Calculated properties

Calculations on a Zr interstitial in baddeleyite (ZrO2) (charge +1, spin 1/2, about C1 symmetry, nucleus: Zr with 7 O at 2.06 to 2.33 Å and 1 Zr at 2.57 Å, 2.57 Å from the atom with the most spin) with r²SCAN on HSE06 geometries (remark: not checked against measurements) yield a quadrupolar coupling constant of ⁹¹Zr of 44.1 MHz.